Calculated properties

Q: What does PBEsol give for SnSi2 in No. 141?
A: The V/N is 24 Å³/atom.

Q: What does PBE give for ZnMgSi2O6 in No. 8 (SL with (m, n) = (1, 1))?
A: The electron band mass is 0.36 m_e.